Q: What does LAK on r2SCAN geometries give for an In atom (bonded to 5 O and 1 H; to 5 O without the defect; 2.31 Å from the defect) at an O vacancy holding two H (charge 0; as two H on metals; the missing O was bonded to 4 In; nearest metals In at 1.9 Å, In at 2.1 Å, In at 2.4 Å, In at 2.6 Å and In at 3.4 Å) in amorphous InZnO_x (In/Zn = 2/1) (remark: such values missed their lab check, which had only other elements; a learned potential made the glass; the sign means little, as η is near 1)?
A: The ¹¹⁵In quadrupolar coupling constant C_Q is 115 MHz.

Q: What does HSE06 on r2SCAN geometries give for an In atom (with a share of the trapped electrons; neighbours O at 2.20, 2.22, 2.30, 2.41 and 2.42 Å; nearest metal In at 2.84 Å; 1.85 Å from the defect) at an O vacancy with one H 2.1 Å away (charge -1; as H on metal; the missing O was bonded to 3 In; the metals nearest to the vacant site are In at 1.6 Å, In at 1.8 Å, In at 2.1 Å, In at 3.6 Å and In at 3.8 Å) in In2O3 in the amorphous phase (remark: such values missed their lab check, which had only other elements; a learned potential made the glass; it may ionize in a larger cell; metals trap two of the electrons, and in HSE06 such forms are almost never as stable as charge +1)?
A: The ¹¹⁵In quadrupolar coupling constant C_Q is -318 MHz and the η (EFG) is 0.39.